{"formula": "MgBiO3", "sg": "R-3", "case": "-2% biaxial strain in the (10-10) plane", "xc": "DFT (LDA)", "strain-induced change in total energy [meV per atom]": 8.027, "mean in-plane normal stress in the tension-positive convention [GPa]": -4.702}